HSE06 gives the (11-20) surface of Ti2NAs (space group R3m) (6.3 Å film) a work function of 4.2 eV. vdW-DF2 gives the (100) surface of IrCu8 (space group I4/mmm) (7.6 Å film) a work function of 4.6 eV. PBEsol predicts that a slab cut parallel to the (111) plane of K₂VBr₆ (about 12 Å thick (on the ordered crystal's own axes), with Cs for the outermost K) has a work function of 5.1 eV. PBEsol predicts that the orthorhombic Pd₈GaGe₂(001) surface (space group Immm) (17.4 Å film) has a work function of 5.0 eV. r2SCAN+SOC predicts that the tetragonal Hf₄NbZn₅(101) surface (space group P4/mmm) (13.0 Å film) has a work function of 4.0 eV. rev-vdW-DF2 gives the cubic YScInAl(110) surface (space group F4̄3m) (7.5 Å film) a work function of 4.1 eV. PBEsol predicts that a slab cut parallel to the (001) plane of Ag₄Cu (about 11 Å thick ({103} on the underlying tetragonal axes), with Zn for the outermost Ag) has a work function of 4.2 eV. LDA gives the (111) surface of Fe3Sn (space group Pm-3m) (6.5 Å film) a work function of 4.6 eV. r²SCAN predicts that the (110) surface of BaPtPdAl2 (space group Cmme) (4.5 Å film) has a work function of 2.4 eV. optB88-vdW predicts that the tetragonal Zr₂PtGe₂(100) surface (space group P4/mbm) (9.8 Å film) has a work function of 3.7 eV. r²SCAN gives the tetragonal ZrW₂MoN₂(110) surface (space group P4mm) (6.4 Å film) a work function of 3.9 eV. r2SCAN+rVV10 gives the orthorhombic Sn₂SbSe₄(100) surface (space group Fdd2) (3.5 Å film) (remark: doubtful) a work function of 5.3 eV. HSE06 predicts that a slab cut parallel to the (0001) plane of MoRu₂ (about 13 Å thick, with Ni for the outermost Ru) has a work function of 4.0 eV. PBEsol gives the perovskite GdVO₃(001) surface (5.3 Å film) (remark: not the ground state) a work function of 3.2 eV. rMS-RPBEl gives the (11-20) surface of YScAu2Ge2 (space group P3m1) (8.7 Å film) a work function of 3.8 eV. vdW-DF3-opt2 predicts that the tetragonal Ru₂NiCu(110) surface (space group P4/mmm) (9.0 Å film) has a work function of 5.1 eV. PBEsol predicts that the tetragonal Cu₂PS₄(101) surface (space group I4̄2m) (13.8 Å film) has a work function of 5.7 eV. r2SCAN+SOC gives the tetragonal Ag₄CuZn₅(101) surface (space group P4/mmm) (11.5 Å film) a work function of 4.3 eV. PBEsol predicts that the hexagonal Zr₃Co₂PdAl₃(101̄0) surface (space group P6̄2m) (12.0 Å film) has a work function of 3.8 eV. LDA predicts that a slab cut parallel to the (001) plane of MnBiSe₂Br (about 13 Å thick, with In for the outermost Bi) has a work function of 4.9 eV. HSE06 predicts that a slab cut parallel to the (100) plane of Sc₂Pt₂Ga (about 8 Å thick (on the ordered crystal's own axes), with Sn for the outermost Ga) has a work function of 4.3 eV. HSE06 gives the (110) surface of Sr2In3Bi2 (space group C2/m) (4.7 Å film) a work function of 3.2 eV. r²SCAN gives the (100) surface of Ag2In3Sn2 (space group C2/m) (8.3 Å film) a work function of 4.1 eV. r²SCAN gives the (010) surface of Co5PdNi6 (space group Cmmm) (10.4 Å film) a work function of 4.6 eV.